Calculated properties

TiN(001)/amorphous HfO2/TiN(001) with an excess of 5.2 O atoms nm⁻², Al on N's site (0.7 Å outside the electrode's outer plane; nearest its centre are Al at 0.0 Å, O at 1.7 Å and O at 1.8 Å) in a stack | PBEsol on r²SCAN geometries (remark: atoms' shifts narrowly missed their lab check; one small model of the interface; the stack has a lower, rebuilt form; includes a wider rearrangement of the stack; atoms move off their sites) | defect-induced initial-state Ti 2p core-level shift for one atom 2.9 Å from the defect center -0.30 eV | defect-induced initial-state Hf 4f core-level shift for one atom 3.1 Å from the defect center -0.11 eV | initial-state ΔBE(N 1s) due to the defect (single atom, lower ΔBE of 2 site types 3.1 Å from defect center) -0.23 eV | change in N 1s binding energy on introducing the defect (initial-state model, single atom, higher in value of 2 kinds of site 3.1 Å from the defect centre) 0.11 eV | initial-state ΔBE(Ti 2p) due to the defect (single atom, lower ΔBE of 2 site types 3.2 Å from defect center) -0.27 eV | change in Ti 2p binding energy on introducing the defect (initial-state model, single atom, higher in value of 2 kinds of site 3.2 Å from the defect centre) 0.31 eV
orthorhombic Hf0.5Zr0.5O2 thin film between (111)-oriented TiN electrodes, N on O's site (1.4 Å outside the electrode's outer plane that the polarization points away from; nearest its centre are N at 0.0 Å, Ti at 2.1 Å and Ti at 2.1 Å) in a stack | PBEsol on r²SCAN geometries (remark: atoms' shifts narrowly missed their lab check; one small model of the interface; the stack's own moments are left out) | change in Ti 2p binding energy on introducing the defect (initial-state model, 2-atom average at 2.1 Å from the defect centre) -0.07 eV | defect-induced initial-state Hf 4f core-level shift for one atom 2.1 Å from the defect center -0.26 eV | defect-induced initial-state Ti 2p core-level shift for one atom 2.3 Å from the defect center -0.04 eV | defect-induced initial-state Hf 4f core-level shift for one atom 2.3 Å from the defect center -0.22 eV | change in O 1s binding energy on introducing the defect (initial-state model, 2-atom average at 2.8 Å from the defect centre) -0.01 eV | defect-induced initial-state O 1s core-level shift for one atom 2.9 Å from the defect center -0.02 eV
TiN(001)/amorphous Al2O3/TiN(001) with an excess of 5.2 O atoms nm⁻², O on N's site (in the electrode's outer plane; nearest its centre are O at 0.0 Å, Ti at 2.1 Å and Ti at 2.2 Å) in a stack | PBEsol on r²SCAN geometries (remark: atoms' shifts narrowly missed their lab check; one small model of the interface; the stack has a lower, rebuilt form) | defect-induced initial-state Ti 2p core-level shift for one atom 2.1 Å from the defect center 0.10 eV | change in Ti 2p binding energy on introducing the defect (initial-state model, 3-atom average at 2.2 Å from the defect centre) 0.12 eV | defect-induced initial-state Ti 2p core-level shift for one atom 2.3 Å from the defect center 0.06 eV | change in N 1s binding energy on introducing the defect (initial-state model, 4-atom average at 2.9 Å from the defect centre) 0.05 eV | defect-induced initial-state O 1s core-level shift for one atom 2.9 Å from the defect center 0.04 eV | change in O 1s binding energy on introducing the defect (initial-state model, 2-atom average at 3.0 Å from the defect centre) 0.08 eV
TiN(001)/amorphous SiO2/TiN(001) with an excess of 1.7 O atoms nm⁻², interstitial O (2.0 Å into the amorphous SiO2 from the electrode's outer plane; nearest its centre are O at 0.0 Å, Si at 1.7 Å and Ti at 1.8 Å) in a stack | PBEsol on r²SCAN geometries (remark: atoms' shifts narrowly missed their lab check; one small model of the interface) | defect-induced initial-state Ti 2p core-level shift for one atom 3.5 Å from the defect center -0.26 eV | defect-induced initial-state O 1s core-level shift for one atom 3.6 Å from the defect center -0.86 eV | defect-induced initial-state Ti 2p core-level shift for one atom 3.8 Å from the defect center -0.05 eV | defect-induced initial-state Si 2p core-level shift for one atom 4.0 Å from the defect center -0.43 eV
monoclinic ZrO2(010) slab contacted on both sides by TiN(001), with a surplus of 5.5 O atoms nm⁻², interstitial O (1.8 Å into the monoclinic ZrO2(010) from the electrode's outer plane; nearest its centre are O at 0.0 Å, Ti at 1.8 Å and Zr at 2.0 Å) in a stack | PBEsol on r²SCAN geometries (remark: atoms' shifts narrowly missed their lab check; one small model of the interface; includes a wider rearrangement of the stack) | defect-induced initial-state Ti 2p core-level shift for one atom 1.8 Å from the defect center -0.29 eV | defect-induced initial-state Zr 3d core-level shift for one atom 2.0 Å from the defect center 0.03 eV | defect-induced initial-state O 1s core-level shift for one atom 2.5 Å from the defect center 0.05 eV | defect-induced initial-state O 1s core-level shift for one atom 2.6 Å from the defect center -0.20 eV | defect-induced initial-state O 1s core-level shift for one atom 2.8 Å from the defect center -0.11 eV | change in N 1s binding energy on introducing the defect (initial-state model, 2-atom average at 2.8 Å from the defect centre) -0.10 eV
junction of amorphous HfO2 and amorphous SiO2 between TiN(001) slabs with its oxygen content raised by 1.7 atoms per square nanometer, O on N's site (4.2 Å into the electrode from the electrode's outer plane against the amorphous HfO2; nearest its centre are O at 0.0 Å, Ti at 2.1 Å and Ti at 2.2 Å) in a stack | PBEsol on r²SCAN geometries (remark: atoms' shifts narrowly missed their lab check; one small model of the interface) | defect-induced initial-state Ti 2p core-level shift for one atom 2.1 Å from the defect center 0.06 eV | mean defect-induced chemical shift of the titanium 2p binding energy (initial state, 4 atoms, lower-valued of 2 environments at 2.2 Å from the defect centre) 0.02 eV | change in Ti 2p binding energy on introducing the defect (initial-state model, single atom, higher in value of 2 kinds of site 2.2 Å from the defect centre) 0.07 eV | change in N 1s binding energy on introducing the defect (initial-state model, 10-atom average at 3.0 Å from the defect centre) 0.06 eV